ωB97M-V without VV10//ωB97X-D3(BJ) gives gaseous As(OH)(OiPr)2 (name: hydroxydiisopropoxyarsine) a μ of 2.22 D.
ωB97X-D3(BJ) predicts that gaseous Hf(OSiH2OSiH2(cyclo[CHCHCHCHCH]))CpCl2 has a dipole moment μ of 3.92 D.
ωB97X-D3(BJ) predicts that gaseous triplet Pt(PH2)F5 (remark: a species has a lower, rearranged form; a species is a high-lying triplet, not what would really form) has a dipole moment μ of 8.69 D.
ωB97X-D3(BJ) predicts that gaseous MoH(OSi(OSiH3)3)(CO)5 has a dipole moment μ of 1.96 D.
ωB97X-D3(BJ) predicts that gaseous PH2SiH3 has a dipole moment μ of 0.73 D.
ωB97X-D3(BJ) predicts that gaseous SiHBr(N(CH3)2)2 has a dipole moment μ of 2.49 D.
ωB97X-D3(BJ) gives gaseous Pt(CH3C(O)O)(MeCp)(CH3)2 a dipole moment μ of 3.55 D.
rev-vdW-DF2 predicts that gaseous NbC9H27N4Si, the monomer of Nb2(C3H9NSi)2(NMe2)6 (C3H9NSi has SMILES C[Si](C)(C)[N-2]) (of the crystal in space group P1̄, Z = 6 (primitive cell), hypothetical packing adopted from the Ta analogue) has a dipole moment μ of 2.04 D.
ωB97X-D3(BJ) gives gaseous NbH2(C2H5)Cp2 a dipole moment μ of 2.47 D.
ωB97X-D3(BJ) gives gaseous SiH2(N(CH3)2)(NH2) a dipole moment μ of 0.89 D.
rev-vdW-DF2 predicts that gaseous Pd(C11H5F6N2)(hfac) (C11H5F6N2 has SMILES FC(F)(F)c1cc(C(F)(F)F)c(-c2ccccn2)[n-]1) (corresponding to the crystal of space group P1̄ with a primitive cell of 8 formula units) has a dipole moment μ of 6.26 D, a ⟨Pd–O⟩ of 2.002 angstrom and a ⟨Pd–N⟩ of 2.001 angstrom.
rev-vdW-DF2 gives gaseous Fe(C7H8BO2)(C5H5) (C7H8BO2 has SMILES c1cc[c-](B2OCCO2)c1) (derived from the crystal (space group P212121, 4 formula units per primitive cell)) a dipole moment μ of 1.27 D, a lowest harmonic wavenumber of 34 cm-1 and a ⟨Fe–C⟩ of 2.035 angstrom.